hexagonal TaS$_{2}$ (0001) grown on tetragonal Sr$_{3}$SiO$_{5}$ (101)
functional: r2SCAN+rVV10
remark: this method failed a lab check: work of separation
work per unit area to separate the interface into two free surfaces: 0.905 J/m²

P63/mmc Ti(0001) on P63/mmc Ti2GaN(0001)
functional: r2SCAN+rVV10
work per unit area to separate the interface into two free surfaces: 4.77 J/m²
shortest film–substrate distance: 2.80 Å
work function of Ti minus that of Ti$_{2}$GaN: 0.366 eV